PET-OMat-S+D3(BJ) (machine-learned potential) run on BaCaSe6 [Amm2] (remark: doubtful: the cell and its end members may not have kept one structure) finished: energy of mixing from BaSe3 and CaSe3 in the Cmcm structure = 35.93 meV/atom